[GGA-PBEsol] nickel disilicide in P-3m1: near-Fermi-level density of states (DOS, window half-width ≈ 0.2 eV) = 0.291 states/eV per atom, average electron speed at the Fermi level = 9.777 10⁵ m/s